First-principles data

Task: estimate the DFT-HSE06 result for GaNi₂La₂ (100) (No. 127) (3.6 Å thick layer) (remark: doubtful: it includes the strain energy of another functional's geometry).
Answer: specific surface energy 1.00 J/m^2